InOsO4 (indium osmium oxide) (I4_1md)
functional: r2SCAN
magnetic moment: 0.0 μB per atom

Ti2La3N5I2 (P4mm)
functional: r²SCANh
magnetic moment: 0.0 μB per atom

MgAuAs (P63mc)
functional: r2SCAN
magnetic moment: 0.0 μB per atom

Cs2LaGaBr6 (cesium lanthanum gallium bromide) (R-3)
functional: r2SCAN
magnetic moment: 0.0 μB per atom

TlZrF5 (P21/c)
functional: r2SCAN
magnetic moment: 0.0 μB per atom

Tl2Hg2CdTe4 (thallium mercury cadmium telluride) (Cc)
functional: PBEsol
magnetic moment: 0.0 μB per atom

MnTiI5 (P-1)
functional: r²SCAN+U+rVV10
remark: the magnetic order is undecided
magnetic moment: 0.9 μB per atom

CsSn2Se5 (cesium tin selenide) (C2)
functional: r²SCAN+rVV10
magnetic moment: 0.0 μB per atom